## Sr12MgZn5 in No. 71
DFT (r2SCAN) results
magnetic moment: 0.00 μB/atom